Relaxed structures from a DFT study of W on Al's site in YAl3N4 (Cm)

They can include metastable forms and reference structures, such as a clean host or a free molecule. Learned potentials proposed many of the starting structures, and made any amorphous part.

A periodic cell (Al26N36WY9, charge +1), relaxed in r2SCAN with forces of up to 0.38 eV/Å left:
72
Lattice="0 -9.8123 0 9.1326 0 5.0285 -8.6343 -4.9061 5.0669" pbc="T T T"
Y -0.048 -9.814 0.077
N 0.141 -4.906 1.293
N 0.186 -8.131 1.362
N 0.185 -1.683 1.361
Al 1.883 -8.173 2.061
Al 1.826 -4.905 2.087
Al 1.881 -1.638 2.059
Al -1.381 -8.08 2.346
Al -1.381 -1.732 2.346
Al -1.342 -4.906 2.412
N -1.808 -9.812 2.942
N -1.199 -6.524 3.435
N 4.722 -4.905 3.421
N -1.199 -3.288 3.435
N 4.654 -1.643 3.45
N 4.653 -8.166 3.452
N 1.215 -11.457 3.969
N 7.185 -9.811 3.958
N 1.222 -8.164 3.972
N -4.619 -6.507 3.981
N 1.279 -4.904 3.96
N -4.62 -3.305 3.981
N -4.775 -9.812 4.162
Al 6.304 -8.135 4.421
Al 6.325 -4.905 4.436
Al 6.304 -1.677 4.42
Al 0.358 -6.473 4.505
Al -5.536 -4.906 4.49
Al 0.357 -3.339 4.505
Al -5.472 -11.544 4.654
W 0.67 -9.811 4.737
Al -5.473 -8.08 4.651
Y -2.683 -9.812 4.984
Y -2.703 -6.499 5.042
Y 3.227 -4.907 5.02
Y -2.704 -3.312 5.041
Y 3.265 -11.381 5.179
Y 3.27 -8.246 5.185
N -2.641 -11.463 6.349
N -2.64 -8.161 6.349
N -0.188 -9.812 6.37
N 6.079 -7.992 6.352
N 3.341 -6.518 6.395
N -2.572 -4.905 6.441
N 3.339 -3.294 6.395
N 6.081 -1.821 6.35
N 3.85 -9.818 6.487
N 0.089 -6.547 6.518
N -5.825 -4.906 6.549
N 6.027 -4.904 6.481
N 0.088 -3.264 6.518
N -5.83 -11.467 6.602
N -5.83 -8.157 6.6
Al 5.602 -9.814 7.034
Al -0.96 -11.505 7.118
Al -0.961 -8.117 7.118
Al 5.066 -6.509 7.101
Al 5.065 -3.299 7.101
Al -0.873 -4.905 7.178
Al -4.069 -11.445 7.528
Al -4.069 -8.177 7.527
Al 1.892 -6.538 7.526
Al -4.058 -4.904 7.543
Al 1.892 -3.274 7.527
Al 2.829 -9.815 7.972
N 2.127 -11.469 8.525
N 2.126 -8.159 8.521
N 1.953 -4.907 8.53
N -1.42 -11.433 8.946
N -1.42 -8.189 8.946
Y 0.518 -11.445 10.024
Y 0.519 -8.18 10.023

A periodic cell (Al26N36WY9, charge +1, atomic moments summing to 1.7 μB), relaxed in r2SCAN with forces of up to 0.38 eV/Å left:
72
Lattice="0 -9.8123 0 9.1326 0 5.0285 -8.6343 -4.9061 5.0669" pbc="T T T"
N 0.175 -8.141 1.295
N 0.149 -4.908 1.316
N 0.173 -1.675 1.292
Al 1.861 -8.157 2.039
Al 1.858 -1.655 2.037
Al 1.841 -4.907 2.09
Al -1.279 -8.122 2.425
Al -1.346 -4.907 2.415
Al -1.28 -1.691 2.425
N -1.189 -9.813 3.347
N -1.211 -6.514 3.433
N 4.698 -4.906 3.436
N -1.212 -3.301 3.433
N 4.682 -8.171 3.468
N 4.68 -1.64 3.468
N 1.226 -8.079 3.89
N 1.221 -1.731 3.888
N -4.712 -9.811 3.962
N 7.193 -9.811 3.965
N -4.602 -6.51 3.983
N 1.308 -4.905 3.962
N -4.603 -3.3 3.983
Al 6.304 -4.906 4.448
Al 6.31 -8.171 4.471
Al 0.373 -6.474 4.47
Al -5.517 -4.905 4.484
Al 0.372 -3.338 4.47
Al 6.308 -1.64 4.471
Al -5.465 -11.544 4.609
W 0.488 -9.811 4.641
Al -5.467 -8.079 4.61
Y -2.707 -9.81 5.028
Y 9.129 -0.001 5.028
Y 3.148 -11.41 5.053
Y 3.153 -8.214 5.055
Y -2.691 -6.502 5.056
Y 3.236 -4.907 5.068
Y -2.691 -3.307 5.056
N -2.651 -11.455 6.367
N -0.222 -9.81 6.382
N 3.602 -9.814 6.375
N -2.652 -8.166 6.367
N 3.374 -6.568 6.391
N -2.571 -4.905 6.446
N 3.372 -3.244 6.39
N 6.112 -8.141 6.505
N 0.089 -6.55 6.523
N -5.824 -4.906 6.538
N 6.022 -4.905 6.48
N 0.09 -3.261 6.523
N 6.111 -1.67 6.504
N -5.81 -11.45 6.557
N -5.81 -8.176 6.557
Al -0.966 -11.5 7.136
Al 5.279 -9.812 7.061
Al -0.968 -8.121 7.137
Al 5.081 -6.546 7.126
Al 5.08 -3.264 7.126
Al -0.869 -4.905 7.176
Al -4.072 -11.449 7.54
Al -4.073 -8.175 7.54
Al 1.906 -6.551 7.507
Al -4.057 -4.906 7.547
Al 1.905 -3.261 7.508
Al 2.696 -9.812 7.916
N 2.114 -11.469 8.534
N 2.113 -8.156 8.533
N 2.002 -4.906 8.48
N -1.448 -11.446 8.983
N -1.451 -8.176 8.984
Y 0.506 -11.433 10.029
Y 0.505 -8.197 10.027

A periodic cell (Al53N72WY18, charge +1), relaxed in r2SCAN with forces of up to 0.15 eV/Å left:
144
Lattice="-6.4205 -3.2708 -10.0826 -5.9223 -11.4476 0.0128 -11.8446 6.5415 0.0256" pbc="T T T"
Y -24.153 -8.157 -10.001
Y -18.166 -3.295 -10.046
Y -12.251 -1.636 -10.029
N -12.23 -9.785 -8.755
N -12.243 -6.576 -8.772
N -9.609 -1.504 -8.76
N -12.211 -13.028 -8.71
N -18.171 -8.166 -8.696
N -9.589 -5.018 -8.72
N -18.129 -4.92 -8.683
N -12.105 -3.287 -8.691
N -18.136 -1.632 -8.716
N -12.26 0.048 -8.736
N -18.143 1.592 -8.724
N -15.489 -9.769 -8.636
N -21.417 -8.175 -8.575
N -9.534 -8.227 -8.598
N -15.474 -6.537 -8.624
N -21.381 -4.907 -8.584
N -15.451 -3.268 -8.614
N -15.471 -0.002 -8.6
Al -16.42 1.61 -8.054
Al -10.535 -9.826 -7.988
Al -16.449 -8.159 -7.978
Al -10.542 -6.584 -8.024
Al -22.336 -6.513 -8.026
Al -16.408 -4.908 -7.966
Al -16.418 -1.64 -7.975
Al -10.543 0.056 -8.028
Al -10.306 -3.26 -7.924
Al -7.886 -1.56 -7.756
Al -13.73 -9.776 -7.655
Al -7.863 -4.958 -7.732
Al -19.63 -8.172 -7.569
Al -13.704 -6.542 -7.641
Al -19.612 -4.91 -7.581
Al -13.633 -3.277 -7.631
Al -19.616 -1.665 -7.6
Al -13.706 0.007 -7.605
N -8.185 -3.257 -7.1
N -13.63 -11.418 -6.657
N -7.685 -6.556 -6.659
N -13.603 -8.169 -6.634
N -19.542 -6.533 -6.568
N -13.57 -4.91 -6.649
N -19.482 -3.275 -6.601
N -13.569 -1.642 -6.644
N -13.636 1.634 -6.587
N -11.109 -6.547 -6.169
N -5.29 -1.599 -6.165
N -11.106 0.007 -6.163
N -17.148 1.612 -6.157
N -11.092 -9.81 -6.129
N -17.023 -8.176 -6.113
N -16.978 -4.907 -6.105
N -11.058 -3.267 -6.077
N -16.988 -1.634 -6.106
Al -12.049 -11.361 -5.598
Al -11.985 -8.167 -5.619
Al -6.108 -6.625 -5.607
Al -17.879 -6.527 -5.586
Al -11.953 -4.89 -5.621
Al -17.866 -3.282 -5.582
Al -11.95 -1.649 -5.618
Al -11.977 1.628 -5.612
W -5.853 -3.265 -5.427
Y -9.208 -6.563 -5.072
Y -9.063 -3.262 -5.086
Y -9.149 -9.843 -5.036
Y -15.09 -8.173 -5.01
Y -15.045 -4.9 -5.018
Y -3.281 -1.705 -4.992
Y -15.042 -1.619 -5.018
Y -9.204 0.026 -5.05
Y -15.144 1.686 -4.981
N -8.924 -11.483 -3.695
N -8.966 -8.186 -3.719
N -14.864 -6.537 -3.676
N -9.014 -4.928 -3.736
N -14.891 -3.257 -3.672
N -6.554 -3.276 -3.713
N -8.989 -1.613 -3.715
N -14.855 0.031 -3.676
N -8.909 1.638 -3.687
N -14.543 3.249 -3.705
N -12.206 -8.167 -3.577
N -6.289 -6.534 -3.58
N -12.236 -4.906 -3.563
N -12.225 -1.632 -3.559
N -6.283 -0.007 -3.582
N -12.083 1.586 -3.557
N -18.022 -6.506 -3.535
N -18.132 -3.263 -3.546
Al -7.271 -8.182 -2.97
Al -7.357 -4.987 -2.957
Al -12.89 3.257 -3
Al -13.172 -6.54 -2.942
Al -19.065 -4.91 -2.92
Al -13.184 -3.27 -2.938
Al -7.328 -1.553 -2.93
Al -13.145 0.001 -2.934
Al -7.225 1.656 -2.93
Al -10.453 -8.172 -2.601
Al -10.476 -4.897 -2.604
Al -16.369 -3.262 -2.562
Al -10.459 -1.643 -2.595
Al -16.326 0 -2.56
Al -4.493 -0.008 -2.604
Al -10.367 1.6 -2.558
Al -16.309 -6.513 -2.536
Al -3.673 -3.292 -2.211
N -10.332 -9.818 -1.641
N -10.344 -6.538 -1.615
N -16.254 -4.882 -1.552
N -4.281 -4.934 -1.579
N -10.316 -3.268 -1.606
N -16.226 -1.622 -1.577
N -4.295 -1.635 -1.627
N -10.268 -0.024 -1.585
N -10.334 3.26 -1.589
N -7.831 -8.141 -1.117
N -13.778 -6.541 -1.064
N -7.842 -4.907 -1.11
N -13.739 -3.281 -1.056
N -7.773 -1.634 -1.071
N -1.868 0.043 -1.077
N -7.784 1.641 -1.053
N -13.835 3.249 -1.1
N -13.681 -0.043 -1.04
Al -8.727 -9.762 -0.609
Al -8.743 -6.53 -0.578
Al -14.638 -4.899 -0.559
Al -8.706 -3.259 -0.572
Al -8.704 3.259 -0.553
Al -14.615 -1.652 -0.549
Al -2.755 -1.546 -0.511
Al -8.669 -0.001 -0.544
Al -14.587 1.508 -0.431
Y -5.896 -4.898 -0.07
Y -5.914 -8.155 -0.023
Y -11.847 -6.516 0.003
Y -11.804 -3.267 0.024
Y -5.806 -1.632 0.004
Y -11.873 3.246 -0.008

A periodic cell (Al26N36WY9, charge -1, atomic moments summing to 1.6 μB), relaxed in r2SCAN with forces of up to 0.24 eV/Å left:
72
Lattice="0 -9.8123 0 9.1326 0 5.0285 -8.6343 -4.9061 5.0669" pbc="T T T"
Y -0.031 -9.811 0.07
N 0.172 -8.113 1.334
N 0.127 -4.906 1.276
N 0.174 -1.698 1.333
N 2.791 -6.555 1.539
N 2.792 -3.255 1.539
Al 1.848 -8.157 2.115
Al 1.81 -4.905 2.082
Al 1.848 -1.652 2.116
Al -1.382 -8.082 2.333
Al -1.38 -1.735 2.332
Al -1.351 -4.908 2.402
N -1.821 -9.815 2.878
N 4.66 -8.174 3.447
N -1.218 -6.524 3.416
N 4.698 -4.908 3.437
N -1.217 -3.293 3.414
N 4.659 -1.641 3.445
N 1.239 -4.902 3.941
N 7.188 -9.81 3.966
N 1.3 -8.072 3.958
N -4.606 -6.498 3.993
N -4.607 -3.311 3.991
N 1.296 -1.731 3.96
N -4.731 -9.811 4.176
Al 6.299 -8.127 4.417
Al 6.309 -4.904 4.44
Al 6.298 -1.682 4.417
Al 0.372 -6.513 4.466
Al -5.538 -4.904 4.508
Al 0.371 -3.294 4.467
Al -5.432 -11.526 4.676
Al -5.432 -8.096 4.676
W 0.751 -9.807 4.768
Y -2.523 -9.813 4.994
Y -2.682 -6.503 5.049
Y 3.177 -4.907 5.019
Y -2.682 -3.311 5.047
Y 3.259 -11.363 5.168
Y 3.258 -8.262 5.172
N 6.074 -7.974 6.342
N 6.076 -1.838 6.341
N -2.682 -11.474 6.354
N -0.268 -9.811 6.42
N -2.68 -8.154 6.355
N 3.331 -6.509 6.404
N 3.331 -3.303 6.403
N 3.873 -9.815 6.503
N 0.077 -6.55 6.533
N -5.848 -4.905 6.549
N -2.581 -4.906 6.453
N 6.018 -4.906 6.479
N 0.077 -3.26 6.534
Al 5.602 -9.812 7.044
Al -0.971 -11.455 7.104
Al -0.97 -8.167 7.106
Al 5.054 -6.506 7.1
Al 5.054 -3.304 7.098
Al -0.873 -4.905 7.18
Al -4.093 -11.452 7.53
Al -4.093 -8.176 7.529
Al 1.888 -6.551 7.533
Al -4.084 -4.907 7.544
Al 1.888 -3.266 7.531
Al 2.829 -9.815 7.952
N 2.167 -11.474 8.549
N 2.167 -8.156 8.55
N 1.959 -4.908 8.532
N -1.436 -11.427 8.944
N -1.437 -8.192 8.945
Y 0.525 -11.437 9.992
Y 0.523 -8.186 9.993

A periodic cell (Al26N36WY9, charge -2, net moment 3 μB), relaxed in HSE06 with forces of up to 0.16 eV/Å left:
72
Lattice="0 -9.8123 0 9.1326 0 5.0285 -8.6343 -4.9061 5.0669" pbc="T T T"
Y -0.038 -9.81 0.088
N 0.165 -8.117 1.347
N 0.126 -4.904 1.297
N 0.167 -1.689 1.35
Al 1.877 -8.135 2.089
Al 1.822 -4.904 2.071
Al 1.876 -1.672 2.094
Al -3.736 -9.811 2.227
Al -1.428 -8.098 2.315
Al -1.428 -1.716 2.315
Al -1.346 -4.907 2.43
N -1.827 -9.813 2.843
N 4.682 -8.173 3.408
N -1.243 -6.538 3.419
N -1.242 -3.274 3.421
N 4.68 -1.643 3.409
N 4.706 -4.909 3.452
N 1.37 -8.064 3.938
N 1.211 -4.902 3.93
N 1.368 -1.739 3.947
N 7.192 -9.811 3.966
N -4.615 -6.521 3.977
N -4.615 -3.29 3.976
N -4.475 -9.81 4.141
Al 6.295 -8.14 4.438
Al 6.295 -1.67 4.436
Al -5.431 -11.411 4.507
Al -5.433 -8.212 4.509
Al 0.373 -6.551 4.459
Al -5.529 -4.906 4.507
Al 6.316 -4.904 4.471
Al 0.375 -3.258 4.462
W 0.773 -9.804 4.793
Y -2.355 -9.811 5
Y 3.141 -4.907 4.992
Y -2.695 -13.071 5.063
Y -2.694 -6.559 5.063
Y 3.316 -11.385 5.173
Y 3.315 -8.24 5.171
N -2.566 -11.434 6.399
N -2.568 -8.194 6.403
N 5.978 -8 6.36
N 3.317 -6.485 6.392
N -2.568 -4.908 6.399
N 3.317 -3.331 6.392
N 5.979 -1.812 6.359
N -5.814 -11.431 6.537
N -5.815 -8.189 6.539
N -5.832 -4.905 6.53
N 6.022 -4.906 6.498
N 3.652 -9.813 6.588
N 0.098 -6.53 6.554
N 0.098 -3.281 6.553
N 0.095 -9.815 6.82
Al 5.035 -6.491 7.104
Al 5.035 -3.321 7.103
Al -0.873 -11.455 7.176
Al -0.872 -8.172 7.174
Al -0.869 -4.906 7.172
Al -4.051 -11.427 7.497
Al 2.02 -9.815 7.507
Al -4.052 -8.201 7.498
Al 1.883 -6.535 7.531
Al -4.062 -4.908 7.513
Al 1.883 -3.284 7.531
N 2.094 -11.458 8.506
N 2.092 -8.174 8.508
N 1.96 -4.909 8.558
N -1.423 -11.446 9.02
N -1.424 -8.174 9.019
Y 0.54 -11.44 10.036
Y 0.538 -8.178 10.039

A periodic cell (Al26N36WY9, charge -2, net moment 1 μB), relaxed in HSE06 with forces of up to 0.12 eV/Å left:
72
Lattice="0 -9.8123 0 9.1326 0 5.0285 -8.6343 -4.9061 5.0669" pbc="T T T"
Y -0.033 -9.812 0.083
N 0.168 -8.122 1.345
N 0.124 -4.906 1.305
N 0.17 -1.691 1.345
Al 1.866 -8.147 2.118
Al 1.825 -4.905 2.071
Al 1.866 -1.662 2.118
Al -3.71 -9.813 2.226
Al -1.419 -8.1 2.313
Al -1.419 -1.714 2.311
Al -1.351 -4.907 2.432
N -1.826 -9.814 2.842
N 4.687 -8.167 3.402
N -1.245 -6.543 3.424
N 4.71 -4.906 3.445
N -1.244 -3.272 3.422
N 4.686 -1.642 3.4
N 1.222 -4.903 3.931
N 7.195 -9.811 3.962
N 1.365 -8.079 3.96
N -4.623 -6.519 3.972
N -4.624 -3.29 3.972
N 1.362 -1.727 3.961
N -4.467 -9.811 4.152
Al 6.294 -8.142 4.438
Al 0.378 -6.553 4.441
Al 0.377 -3.257 4.442
Al 6.293 -1.668 4.437
Al -5.433 -11.408 4.512
Al -5.433 -8.214 4.513
Al -5.539 -4.905 4.502
Al 6.317 -4.905 4.468
Y -2.334 -9.81 4.995
W 0.79 -9.811 4.966
Y 3.152 -4.909 4.993
Y -2.711 -13.074 5.054
Y -2.711 -6.549 5.056
Y 3.311 -11.38 5.165
Y 3.312 -8.25 5.165
N -2.581 -11.437 6.388
N -2.582 -8.188 6.39
N 5.998 -7.99 6.356
N 3.319 -6.489 6.386
N -2.57 -4.905 6.395
N 3.318 -3.328 6.386
N 5.998 -1.824 6.355
N -5.826 -11.436 6.543
N -5.825 -8.187 6.542
N 0.088 -6.539 6.548
N -5.835 -4.905 6.531
N 6.022 -4.907 6.494
N 0.088 -3.271 6.547
N 3.704 -9.817 6.58
N 0.068 -9.811 6.794
Al 5.036 -6.496 7.099
Al 5.035 -3.317 7.098
Al -0.91 -11.488 7.182
Al -0.911 -8.134 7.183
Al -0.874 -4.905 7.169
Al -4.064 -11.428 7.491
Al 2.079 -9.813 7.476
Al -4.064 -8.197 7.492
Al 1.887 -6.544 7.524
Al -4.067 -4.905 7.511
Al 1.886 -3.27 7.524
N 2.094 -11.444 8.505
N 2.095 -8.182 8.506
N 1.953 -4.907 8.542
N -1.417 -11.444 9.015
N -1.418 -8.177 9.015
Y 0.547 -11.44 10.04
Y 0.546 -8.185 10.04

A periodic cell (Al26N36WY9, charge +3), relaxed in DD-RSH-CAM with forces of up to 0.22 eV/Å left:
72
Lattice="0 -9.8123 0 9.1326 0 5.0285 -8.6343 -4.9061 5.0669" pbc="T T T"
N 0.154 -8.181 1.342
N 0.132 -4.932 1.315
N 0.153 -1.682 1.341
Al 1.87 -8.209 1.998
Al 1.87 -1.655 1.998
Al 1.813 -4.931 2.098
Al -1.347 -8.092 2.388
Al -1.34 -4.932 2.431
Al -1.348 -1.772 2.387
N -1.248 -9.838 3.386
N 4.686 -4.932 3.441
N 4.671 -8.201 3.471
N -1.203 -6.552 3.458
N -1.203 -3.312 3.458
N 4.67 -1.665 3.47
N -4.762 -9.837 3.934
N 1.191 -11.413 3.981
N 1.19 -8.26 3.98
N -4.623 -6.532 3.987
N 1.289 -4.93 3.986
N -4.623 -3.329 3.987
N 7.19 -0.024 3.962
Al 6.306 -8.197 4.442
Al 6.3 -4.93 4.438
Al 6.305 -1.665 4.442
W 0.304 -9.837 4.457
Al 0.339 -6.482 4.532
Al -5.536 -4.931 4.466
Al 0.339 -3.379 4.532
Al -5.498 -11.586 4.605
Al -5.499 -8.088 4.605
Y 9.111 -0.026 5.039
Y -2.8 -9.839 5.065
Y 3.198 -8.196 5.073
Y -2.719 -6.529 5.057
Y 3.233 -4.931 5.07
Y -2.719 -3.336 5.057
Y 3.198 -1.666 5.073
N -0.296 -9.839 6.193
N 3.5 -9.838 6.346
N -2.679 -11.49 6.365
N -2.678 -8.188 6.365
N 3.356 -6.579 6.397
N -2.577 -4.933 6.436
N 3.355 -3.283 6.398
N 6.068 -8.175 6.509
N 0.074 -6.581 6.52
N -5.832 -4.931 6.54
N 6.02 -4.931 6.502
N 0.074 -3.282 6.521
N 6.067 -1.687 6.509
N -5.836 -11.487 6.576
N -5.836 -8.189 6.575
Al 5.206 -9.838 7.049
Al -1 -11.547 7.121
Al -1.001 -8.127 7.121
Al 5.056 -6.551 7.14
Al 5.056 -3.31 7.14
Al -0.885 -4.931 7.176
Al -4.082 -11.479 7.548
Al -4.082 -8.199 7.547
Al 1.896 -6.574 7.525
Al -4.044 -4.933 7.549
Al 1.896 -3.291 7.526
Al 2.666 -9.838 7.938
N 2.083 -11.496 8.545
N 2.083 -8.181 8.545
N 1.973 -4.933 8.495
N -1.443 -11.469 8.971
N -1.444 -8.202 8.972
Y 0.497 -11.463 10.047
Y 0.496 -8.214 10.047

A periodic cell (Al26N36WY9, charge +2, net moment 1 μB), relaxed in DD-RSH-CAM:
72
Lattice="0 -9.8123 0 9.1326 0 5.0285 -8.6343 -4.9061 5.0669" pbc="T T T"
N 0.176 -8.122 1.294
N 0.14 -4.888 1.293
N 0.179 -1.653 1.301
Al 1.867 -8.147 2.013
Al 1.873 -1.629 2.009
Al 1.826 -4.889 2.078
Al -1.299 -8.067 2.384
Al -1.348 -4.888 2.399
Al -1.301 -1.706 2.386
N -1.185 -9.787 3.326
N -1.222 -6.492 3.428
N 4.698 -4.89 3.422
N -1.218 -3.282 3.43
N 4.673 -8.154 3.462
N 4.677 -1.628 3.459
N -4.725 -9.795 3.938
N 1.16 -8.117 3.931
N 1.166 -1.658 3.939
N -4.609 -6.491 3.97
N 1.3 -4.888 3.958
N -4.608 -3.286 3.97
Al 6.309 -8.152 4.44
Al 6.308 -4.888 4.421
Al 6.313 -1.625 4.437
W 0.397 -9.807 4.497
Al 0.345 -6.444 4.478
Al -5.523 -4.889 4.456
Al 0.345 -3.339 4.486
Al -5.475 -11.537 4.595
Al -5.475 -8.054 4.595
Y 3.164 -11.402 5.043
Y -2.732 -9.797 5.008
Y 3.146 -8.195 5.038
Y -2.704 -6.489 5.043
Y 3.24 -4.892 5.05
Y -2.704 -3.292 5.043
N -0.204 -9.799 6.249
N -2.653 -11.433 6.341
N 3.589 -9.798 6.344
N -2.652 -8.161 6.341
N 3.366 -6.558 6.364
N -2.574 -4.89 6.426
N 3.366 -3.228 6.366
N 6.109 -8.124 6.491
N 0.082 -6.534 6.507
N -5.828 -4.888 6.542
N 6.015 -4.888 6.465
N 0.082 -3.247 6.51
N 6.109 -1.651 6.492
N -5.816 -11.439 6.555
N -5.815 -8.152 6.555
Al 5.269 -9.793 7.025
Al -0.972 -11.496 7.105
Al -0.972 -8.095 7.104
Al 5.069 -6.524 7.11
Al 5.07 -3.255 7.112
Al -0.875 -4.891 7.162
Al -4.064 -11.433 7.528
Al -4.062 -8.162 7.527
Al 1.915 -6.537 7.501
Al -4.043 -4.89 7.54
Al 1.915 -3.247 7.502
Al 2.712 -9.797 7.907
N 2.113 -11.45 8.524
N 2.112 -8.145 8.525
N 1.992 -4.891 8.475
N -1.435 -14.7 9.018
N -1.435 -11.426 8.954
N -1.434 -8.161 8.955
Y 0.512 -11.412 10.014
Y 0.512 -8.175 10.017
Y 0.494 -14.701 10.091

A periodic cell (Al26N36WY9, charge +1), relaxed in DD-RSH-CAM with forces of up to 0.16 eV/Å left:
72
Lattice="0 -9.8123 0 9.1326 0 5.0285 -8.6343 -4.9061 5.0669" pbc="T T T"
Y -0.003 -9.812 0.021
N 0.187 -8.135 1.316
N 0.132 -4.905 1.341
N 0.189 -1.675 1.318
Al 1.877 -8.148 2.032
Al 1.881 -1.662 2.03
Al 1.836 -4.906 2.09
Al -1.304 -8.12 2.405
Al -1.374 -4.905 2.427
Al -1.304 -1.69 2.405
N -1.111 -9.809 3.285
N 4.701 -8.163 3.432
N -1.26 -6.514 3.446
N 4.718 -4.907 3.428
N -1.258 -3.295 3.447
N 4.703 -1.652 3.432
N -4.584 -9.813 3.97
N 1.149 -8.101 3.979
N -4.644 -6.532 3.957
N 1.281 -4.904 3.971
N -4.644 -3.277 3.958
N 1.15 -1.71 3.985
Al 6.317 -4.906 4.45
Al -5.491 -11.445 4.482
Al -5.488 -8.18 4.481
Al 6.311 -8.175 4.466
Al 0.325 -6.461 4.491
Al -5.532 -4.905 4.453
Al 0.325 -3.352 4.495
Al 6.312 -1.636 4.467
W 0.458 -9.818 4.6
Y 3.179 -11.419 5.008
Y -2.611 -9.811 4.982
Y 3.174 -8.21 5.006
Y 3.23 -4.907 5.038
Y -2.744 -13.091 5.06
Y -2.744 -6.543 5.058
N -2.55 -11.422 6.368
N 3.463 -9.815 6.374
N -2.548 -8.208 6.37
N 3.351 -6.57 6.354
N -2.574 -4.91 6.404
N 3.351 -3.247 6.356
N -5.804 -11.437 6.534
N -5.803 -8.186 6.534
N 6.067 -8.161 6.503
N 0.088 -6.527 6.531
N 6.002 -4.906 6.474
N 0.088 -3.287 6.532
N 6.066 -1.649 6.505
N 0.212 -9.816 6.556
N -5.824 -4.905 6.555
Al 5.133 -9.81 7.11
Al 5.054 -6.55 7.11
Al 5.055 -3.263 7.111
Al -0.889 -11.51 7.166
Al -0.888 -8.115 7.168
Al -0.883 -4.907 7.17
Al -4.023 -11.428 7.504
Al 2.054 -9.814 7.548
Al -4.023 -8.199 7.505
Al 1.902 -6.543 7.497
Al -4.037 -4.907 7.53
Al 1.901 -3.273 7.497
N 2.04 -11.446 8.485
N 2.042 -8.182 8.486
N 1.983 -4.908 8.488
N -1.422 -11.451 9.008
N -1.421 -8.171 9.01
N -1.433 -4.905 9.03
Y 0.521 -11.427 10.063
Y 0.522 -8.195 10.065

A periodic cell (Al26N36WY9, net moment 1 μB), relaxed in DD-RSH-CAM with forces of up to 0.23 eV/Å left:
72
Lattice="0 -9.8123 0 9.1326 0 5.0285 -8.6343 -4.9061 5.0669" pbc="T T T"
Y -0.023 -9.812 0.05
N 0.169 -8.135 1.333
N 0.135 -4.907 1.28
N 0.169 -1.676 1.331
N 2.79 -6.567 1.554
N 2.79 -3.244 1.553
Al 1.848 -8.171 2.099
Al 1.814 -4.905 2.086
Al 1.847 -1.638 2.098
Al -1.383 -8.09 2.331
Al -1.382 -1.724 2.33
Al -1.334 -4.907 2.412
N -1.856 -9.813 2.905
N -1.209 -6.531 3.421
N 4.701 -4.906 3.437
N -1.209 -3.284 3.421
N 4.66 -1.638 3.45
N 4.661 -8.173 3.451
N 1.261 -4.903 3.949
N 1.285 -8.143 3.967
N -4.6 -6.506 3.993
N -4.6 -3.305 3.992
N 1.278 -1.662 3.965
N -4.794 -9.812 4.227
Al 6.304 -8.129 4.405
Al 6.313 -4.904 4.427
Al 6.303 -1.681 4.404
Al 0.38 -6.515 4.458
Al -5.525 -4.906 4.498
Al 0.379 -3.294 4.459
Al -5.465 -11.547 4.686
Al -5.466 -8.077 4.685
W 0.656 -9.81 4.816
Y -2.666 -9.812 4.977
Y -2.686 -6.504 5.044
Y 3.195 -4.909 5.021
Y -2.686 -3.308 5.043
Y 3.268 -11.378 5.178
Y 3.269 -8.249 5.181
N -2.665 -11.462 6.346
N -2.665 -8.163 6.347
N 6.083 -7.979 6.326
N 6.084 -1.834 6.325
N -0.214 -9.811 6.424
N 3.342 -6.518 6.391
N -2.577 -4.906 6.431
N 3.342 -3.297 6.391
N 3.86 -9.817 6.51
N 0.076 -6.552 6.522
N 6.028 -4.906 6.482
N 0.076 -3.257 6.522
N -5.842 -4.905 6.552
Al 5.621 -9.813 6.968
Al -0.98 -11.496 7.115
Al -0.98 -8.126 7.116
Al 5.065 -6.507 7.095
Al 5.065 -3.305 7.094
Al -0.875 -4.905 7.169
Al -4.081 -11.451 7.53
Al -4.081 -8.173 7.529
Al 1.909 -6.548 7.534
Al -4.064 -4.906 7.535
Al 1.909 -3.267 7.533
Al 2.858 -9.814 7.993
N 1.976 -4.907 8.524
N 2.148 -11.476 8.553
N 2.147 -8.152 8.552
N -1.421 -11.428 8.944
N -1.421 -8.192 8.944
N -1.436 -4.904 9.022
Y 0.522 -11.442 10.017
Y 0.522 -8.182 10.018

A periodic cell (Al26N36WY9, charge -1, net moment 2 μB), relaxed in DD-RSH-CAM:
72
Lattice="0 -9.8123 0 9.1326 0 5.0285 -8.6343 -4.9061 5.0669" pbc="T T T"
Y -0.029 -9.811 0.082
N 0.128 -4.907 1.316
N 0.163 -8.133 1.365
N 0.164 -1.678 1.364
Al 1.867 -8.15 2.104
Al 1.829 -4.905 2.076
Al 1.867 -1.659 2.104
Al -3.725 -9.812 2.213
Al -1.43 -8.107 2.322
Al -1.429 -1.707 2.321
Al -1.348 -4.907 2.438
N -1.857 -9.813 2.873
N 4.698 -8.167 3.406
N -1.238 -6.544 3.434
N 4.724 -4.906 3.437
N -1.237 -3.269 3.433
N 4.698 -1.644 3.405
N 1.238 -4.903 3.939
N 1.343 -8.091 3.984
N -4.629 -6.521 3.971
N -4.629 -3.287 3.97
N 1.339 -1.714 3.986
N -4.531 -9.811 4.146
Al 6.31 -8.14 4.429
Al 6.309 -1.67 4.429
Al -5.454 -11.425 4.515
Al -5.454 -8.198 4.515
Al 0.372 -6.524 4.461
Al -5.539 -4.905 4.494
Al 6.327 -4.904 4.458
Al 0.372 -3.284 4.462
W 0.805 -9.809 4.838
Y -2.458 -9.812 4.997
Y 3.173 -4.908 4.993
Y -2.716 -6.542 5.054
Y -2.716 -3.272 5.052
Y 3.344 -11.389 5.166
Y 3.346 -8.24 5.168
N -2.563 -11.443 6.381
N -2.563 -8.184 6.383
N 5.99 -7.998 6.351
N 3.319 -6.494 6.385
N -2.568 -4.906 6.397
N 3.32 -3.322 6.385
N 5.991 -1.814 6.352
N 0.091 -6.541 6.538
N -5.835 -4.905 6.545
N 6.021 -4.906 6.496
N 0.091 -3.271 6.538
N -5.825 -11.444 6.555
N 3.678 -9.816 6.577
N -5.825 -8.179 6.555
N 0.107 -9.812 6.709
Al 5.036 -6.493 7.099
Al 5.037 -3.318 7.098
Al -0.892 -11.474 7.176
Al -0.893 -8.149 7.177
Al -0.874 -4.905 7.165
Al -4.045 -11.431 7.494
Al 2.097 -9.814 7.54
Al -4.045 -8.194 7.494
Al 1.887 -6.533 7.523
Al -4.052 -4.906 7.514
Al 1.887 -3.282 7.522
N 2.076 -11.453 8.504
N 2.077 -8.174 8.505
N 1.957 -4.907 8.543
N -1.403 -11.439 9.004
N -1.404 -8.181 9.005
N -1.43 -4.905 9.025
Y 0.541 -11.444 10.06
Y 0.54 -8.181 10.061
